{"compound": "BiSbTe3", "space_group": "P2/m", "system": "Er on Sb's site, an ordered alloy", "method": "r²SCAN+rVV10 with HSE06 band edges", "remark": "this method missed its lab check", "only stable charge [e]": 0.00}
{"compound": "rhombohedral Bi2Te3", "system": "rhodium dopant on a bismuth site (Rh_{Bi})", "method": "DD-RSH-CAM", "remark": "this method missed its lab check", "only stable charge [e]": 0.00}